Simulation summary

Compound; Symmetry; Case; Theory; Remark; Isotropic hyperfine parameter a for ¹¹B [MHz]; Dipolar hyperfine coupling T of ¹¹B (A∥ = a_iso + 2T) [MHz]
BN; F-43m, no. 216; boron vacancy complexed with a sulfur-on-nitrogen substitution (VB–SN), charge +1, spin 1/2, about Cs symmetry, nucleus: B with 3 N at 1.53 to 1.55 Å and 1 S at 1.89 Å, 3.08 Å from the atom with the most spin; HSE06; "may be spin-contaminated; in a test radical the isotropic part was over 25% off the all-electron value"; -21.8; -4.85